Zn(BF4)2 (zinc fluoroborate) [P-3, #147] was studied in AFQMC on the volume (with the RPA's size correction and r2SCAN+rVV10's curve), where its equilibrium volume V0 from auxiliary-field QMC equals 12.07 Å^3/atom. CaSiO2(OH)2 [Cc, #9] was studied in PET-OMat, on slabs that it relaxed and DFT didn't, where its Wulff-averaged surface energy from slabs optimized solely with a machine-learned force field equals 0.55 J m⁻², its area fraction of the dominant facet family in the Wulff shape (slabs relaxed by MLIP only) equals 28 %, its flatness of the Wulff construction from ML-relaxed slabs without DFT relaxation equals 1.66, its Wulff shape elongation (slabs relaxed with an MLIP only) equals 1.03 and its Wulff shape sphericity from slabs relaxed only with a machine-learned potential equals 0.88. SrGe(BO3)2 [R-3c] (no spin) was studied in r2SCAN meta-GGA, where its enthalpy of formation equals -2.59 eV per atom. Within r2SCAN meta-GGA, Li2ZrPd2As2 [R-3m, #166] is found to have a net magnetization of 0.00 μ_B/atom. BaPd3Ga2 [P6/mmm, #191] was studied in r2SCAN meta-GGA, where its computed band gap Eg equals 0.00 eV. Cs2TeI6 (cesium hexaiodotellurate) [Fm-3m, #225] was studied in HSE06 with spin-orbit coupling, where its offset of the smallest direct gap above the band gap from the HSE06 hybrid functional with spin-orbit interaction equals 0.23 eV. Nb3V3RhGa [R3, #146] was studied in DFT (PBE), where its net magnetization equals 0.00 μ_B/atom. Within r2SCAN meta-GGA, YNb2V2Fe8 [P6/mmm, #191] is found to have a volume per atom of 14.2 Å^3/atom.